Simulation summary

Y2Zr2O7 (space group Fd-3m), +2.4% uniaxial strain along [001] by HSEsol → computed electronic band gap 4.34 eV
Pb4SO3 (space group P-43m, No. 215), at the lattice parameters of Ba4SO3 by r2SCAN meta-GGA → computed electronic band gap 0.39 eV
Re2LaB2 (space group I4/mmm, No. 139) by HSE06 hybrid DFT → computed electronic band gap 0.00 eV
AgLa5S8 (space group I-4, No. 82), +1.6% biaxial (100) strain at constant perpendicular cell length by r²SCAN0 → computed electronic band gap 3.45 eV
ScKS2 (space group P6_3/mmc, No. 194) by mTASK → computed electronic band gap 3.31 eV
ZnCdGe2As4 (space group I-4, No. 82), under uniaxial strain of +0.8% in the [001] direction by DFT (PBEsol) → computed electronic band gap 0.00 eV
Zn4HgS4Te (space group Cm) by HSE06 hybrid DFT → computed electronic band gap 1.12 eV
C4H4GaI3N2 (space group P-1, No. 2), -2.4% (010) biaxial strain by vdW-DF-C09 → computed electronic band gap 2.00 eV
Cu2ScLuO2Se2 (space group P4mm, No. 99), under uniaxial strain of -3% in the [110] direction by RS-DDH → computed electronic band gap 2.08 eV
CrW3O12 (space group Cm, No. 8), +3% (001) biaxial strain by r2SCAN meta-GGA (remark: doubtful) → computed electronic band gap 1.45 eV
PbSiGe2 (space group Pmm2), -0.75% biaxial strain in the (001) plane by DFT-LDA → computed electronic band gap 0.00 eV
NbMnCdZnO6 (space group P1, No. 1), AFM, alternating (001) planes by r2SCAN meta-GGA → computed electronic band gap 1.44 eV
ZrAg2Cs2Se4 (space group C222, No. 21) by GAM → computed electronic band gap 1.72 eV
AlVLa2O6 (space group P4/mmm, No. 123) by PBEsol+DMFT → computed electronic band gap 0.47 eV
Ge2BiNbO6 (space group R3, No. 146), at the lattice parameters of Sn2BiNbO6 by HSE06 hybrid DFT → computed electronic band gap 2.93 eV
ZnAu5Ag4 (space group P2/m, No. 10), under uniaxial strain of +0.5% in the [100] direction by HSE03+SOC → computed electronic band gap 0.00 eV